Calculated properties

Compound	Space group	System	Functional	Remark	Result
rhombohedral moly disulfide	-	-1% biaxial strain parallel to (0001)	PBE+D3(BJ)	-	strain along the (0001) plane normal 0.526 %
AuVO2	R-3m	FM	DFT (r2SCAN)	-	calculated energy gap 0.00 eV
NaYCdN2	P-4m2	-	DFT (LDA)	-	volume per atom 18.9 Å3/atom
Sr2ScBiO6	P4/mmm	-	WC	doubtful: it includes the strain energy of another functional's geometry	E_f -2.52 eV per atom